Computed values

crystal	symmetry	case	method	hole deformation potential Ξh [eV]
AuRb5I4	I4/mmm	temperature: 300, bands: hse06, carriers: holes, doping: 19	strained cells' levels (r2SCAN, without spin-orbit coupling)	1.1
AlCdCuS3	Cm	-	strained cells' levels (r2SCAN, without spin-orbit coupling)	1.2
AlKTe2	I4/mcm	-	strained cells' levels (r2SCAN, without spin-orbit coupling)	1.0
Mg3SeS2	C2/c	temperature: 900, bands: hse06, carriers: holes, doping: 19	strained cells' levels (r2SCAN, without spin-orbit coupling)	2.9
GaIn3N4	Cm	-	strained cells' levels (r2SCAN, without spin-orbit coupling)	1.8
GaCuSr2O3S	P4/nmm	-	strained cells' levels (r2SCAN, without spin-orbit coupling)	3.0
Zn2CdMgTe4	I-4	temperature: 900, bands: hse06, carriers: holes, doping: 19	strained cells' levels (r2SCAN, without spin-orbit coupling)	1.2
Cd3HgS4	Pmn21	-	strained cells' levels (r2SCAN, without spin-orbit coupling)	1.9
CuNaSe2	Pnnm	temperature: 600, bands: hse06, carriers: holes, doping: 19	strained cells' levels (r2SCAN, without spin-orbit coupling)	2.5
ZrS2	P-3m1	-	strained cells' levels (r2SCAN, without spin-orbit coupling)	2.5
GaAg2BS4	I-4	-	strained cells' levels (r2SCAN, without spin-orbit coupling)	2.1
Zn2CdTe3	Cc	-	strained cells' levels (r2SCAN, without spin-orbit coupling)	2.2
Zn2SeS	P-4m2	-	strained cells' levels (r2SCAN, without spin-orbit coupling)	2.2
anorpiment (As2S3)	-	-	strained cells' levels (r2SCAN, without spin-orbit coupling)	1.2
Be2CdTe3	Cc	-	strained cells' levels (r2SCAN, without spin-orbit coupling)	2.0
HgMgSe2	Pmn21	-	strained cells' levels (r2SCAN, without spin-orbit coupling)	1.6
SbSiTe3	R-3	-	strained cells' levels (r2SCAN, without spin-orbit coupling)	3.2
Zn4MgTe5	I-4	temperature: 900, bands: hse06, carriers: holes, doping: 19	strained cells' levels (r2SCAN, without spin-orbit coupling)	1.5
Zn2Ba2Sb2O	P63/mmc	-	strained cells' levels (r2SCAN, without spin-orbit coupling)	2.3
AlHg2CuS4	I-4	-	strained cells' levels (r2SCAN, without spin-orbit coupling)	1.1
AsS2	P21	-	strained cells' levels (r2SCAN, without spin-orbit coupling)	1.2
Tl2P2S6	Immm	-	strained cells' levels (r2SCAN, without spin-orbit coupling)	1.2
BeHg3Te4	P-43m	-	strained cells' levels (r2SCAN, without spin-orbit coupling)	2.4
ZnCN2	I-42d	-	strained cells' levels (r2SCAN, without spin-orbit coupling)	1.1
Cd4SeS3	Pmn21	-	strained cells' levels (r2SCAN, without spin-orbit coupling)	1.6
In3ScS6	I41/amd	temperature: 900, bands: hse06, carriers: holes, doping: 19	strained cells' levels (r2SCAN, without spin-orbit coupling)	2.3
olivine-type Mg2GeSe4	-	-	strained cells' levels (r2SCAN, without spin-orbit coupling)	2.0